DFT results

1. AgMg(110) on N-ended Ta2N(11−21) (ε-Fe2N structure): r2SCAN+rVV10 ideal work of separation 1.57 J/m2, work of adhesion (capped at twice the metal surface energy) 1.57 J/m2, wetting angle 64 °, interface distance d_int 1.75 Å
2. InN(0001)A (P6_3mc) with a Pt(111) (Fm-3m) overlayer: r2SCAN+rVV10 (remark: this method failed a lab check: work of separation) ideal work of separation 3.20 J/m2
3. Ba4Ta2O9(0001) (P6_3/m) with a LiNbO2(0001) (P6_3/mmc) overlayer: r2SCAN+rVV10 ideal work of separation 1.42 J/m2, shortest distance across the interface 1.84 Å, interface dipole Δ 1.05 eV
4. Pnma Pd3B(110) on Fm-3m NaBr(100): r2SCAN+rVV10 (remark: this method failed a lab check: work of separation) ideal work of separation 0.65 J/m2
5. AuBr(001) (P4_2/ncm) with a Ga2Te5(121) (I4/m) overlayer: r2SCAN+rVV10 ideal work of separation 0.20 J/m2, shortest distance across the interface 3.47 Å, interface dipole Δ 0.02 eV
6. BaAgP(0001) (P6_3/mmc) with a Mg2Si(111) (Fm-3m) overlayer: r2SCAN+rVV10 ideal work of separation 1.11 J/m2, shortest distance across the interface 2.55 Å, interface dipole Δ 1.54 eV
7. Mo(110) on Ta3N5(011) (pseudobrookite structure): r2SCAN+rVV10 (remark: this method failed its lab check) ideal work of separation 2.58 J/m2, work of adhesion (capped at twice the metal surface energy) 2.58 J/m2, wetting angle 104 °
8. BaPdS2(110) (Cmcm) with a NbIr(110) (P4/mmm) overlayer: r2SCAN+rVV10 (remark: this method failed a lab check: work of separation) ideal work of separation 2.51 J/m2
9. W5Si3(110) (I4/mcm) with a MgB2(10-10) (P6/mmm) overlayer: r2SCAN+rVV10 ideal work of separation 4.75 J/m2, shortest distance across the interface 2.05 Å, work function difference (MgB2 minus W5Si3) 0.13 eV
10. NbRh3(111) (Pm-3m) with a Cr2AlC(0001) (P6_3/mmc) overlayer: r2SCAN+rVV10 ideal work of separation 5.97 J/m2, shortest distance across the interface 2.59 Å, work function difference (Cr2AlC minus NbRh3) -0.24 eV
11. Fm-3m NaCl(100) on R-3m NaTmS2(10-14): r2SCAN+rVV10 ideal work of separation 0.78 J/m2, shortest distance across the interface 2.76 Å, interface dipole Δ -0.81 eV
12. R-3m Ti8C5(0001) on P6322 SrTa4O11(11-20): r2SCAN+rVV10 (remark: this method failed a lab check: work of separation) ideal work of separation 2.74 J/m2
13. K3Sb(0001) (P6_3/mmc) with a WSi2(110) (I4/mmm) overlayer: r2SCAN+rVV10 (remark: this method failed a lab check: work of separation) ideal work of separation 0.68 J/m2
14. MgGeAs2(001) (I-42d) with a LaPd3(100) (Pm-3m) overlayer: r2SCAN+rVV10 (remark: this method failed a lab check: work of separation) ideal work of separation 2.73 J/m2
15. Ir(001) on Ti-ended Ti2SnC(0001) (211 MAX structure): r2SCAN+rVV10 (remark: this method failed its lab check) ideal work of separation 6.95 J/m2, work of adhesion (capped at twice the metal surface energy) 6.95 J/m2, wetting angle 17 °
16. Ni2Si(001) (Pnma) with an In(001) (I4/mmm) overlayer: r2SCAN+rVV10 ideal work of separation 2.40 J/m2, shortest distance across the interface 2.53 Å, work function difference (In minus Ni2Si) -0.65 eV